DFT results

Within DFT (PBEsol), the (101) surface of intermetallic La2Ni2Ag (P4/mbm) (10.1 Å thick) is found to have an average DOS within approximately ±0.2 eV of the Fermi level of 0.759 states/eV per atom. Hf3 P1 Te3 (P2_1/m) was studied in rev-vdW-DF2, where its average DOS within approximately ±0.4 eV of the Fermi level equals 0.387 states/eV per atom. The (001) surface of barium gallium selenide Ba2GaSe (Cmcm) (9.1 Å thick) was studied in DFT (PBEsol), where its work function equals 2.22 eV. intermetallic W5Ir4Ni (P4/mmm) was studied in HSE06 hybrid DFT, where its calculated energy gap equals 0.00 eV. The (10-10) surface of intermetallic NbAu2 (P6/mmm) (4.0 Å thick) was studied in DFT-LDA, where its calculated energy gap equals 0.00 eV. Within DFT (PBEsol), the (110) surface of intermetallic Fe3PtNi2 (P4/mmm) (7.3 Å thick) is found to have a net spin moment of 1.67 μB per atom. The (11-20) surface of rubidium tungsten chloride RbWCl6 (R-3m) (4.7 Å thick) was studied in r2SCAN meta-GGA, where its ⟨d_NN⟩ equals 2.473 Å, its height difference between the highest and lowest nuclei in the film equals 3.283 Å and its closest atom–atom distance equals 2.325 Å. The (100) surface of Pb3SeTe2 (Pmmn) (8.9 Å film) was studied in DFT-LDA (remark: doubtful: it includes the strain energy of another functional's geometry), where its specific surface energy equals 0.47 J m-2. the zirconium ruthenium silicide ZrRu2Si2 (I4/mmm) was studied in HISS, where its average DOS within approximately ±0.2 eV of the Fermi level equals 0.238 states/eV per atom. Mn3Cr5Fe3Si5 (R3m) was studied in DFT (PBEsol) (remark: doubtful), where its volume equals 11.0 A^3/atom. Within DFT (PBEsol), intermetallic CoNi2Cu (I-4m2) is found to have an average DOS within approximately ±0.4 eV of the Fermi level of 1.195 states/eV per atom, a degree of spin polarisation around E_F of -65.03 % and a maximum atom-resolved spin moment of 1.702 μB. Within r2SCAN+D3(BJ), an isolated sheet of Au1 P1 S2 (Pm) (3-layer) (remark: doubtful) is found to have a CBM depth below vacuum of 3.98 eV. Sc2In3 (P4/m) was studied in TM, where its average DOS within approximately ±0.4 eV of the Fermi level equals 0.694 states/eV per atom. The (11-20) surface of delafossite ScAgO2 (R-3m) (8.0 Å film) was studied in MGGAC, where its CBM depth below vacuum equals 2.32 eV. P substituting for Si (site 3 of 6) in Sn3GeSi6 (Cm) (1 in 18) was studied in r2SCAN+D3(BJ), where its ΔE_sub equals 0.46 eV. Mn substituting for Ni in Ni4Cu5 (I4/mmm) (1 in 12) was studied in DFT (PBEsol), where its average DOS within approximately ±0.4 eV of the Fermi level equals 0.969 states/eV per atom, its degree of spin polarisation around E_F equals -11.13 %, its total magnetic moment per cell equals 5.364 μB and its maximum atom-resolved spin moment equals 3.242 μB.